First-principles data

Crystal	System	Theory	Remark	Segregation energy with respect to the identical defect in bulk silicon (negative = favourable) [eV]
diffusion of the interstitial H along the Σ5 (001) twist grain boundary in diamond-cubic Si	in the 0 charge state	DD-PBE0	not checked against measurements	-0.66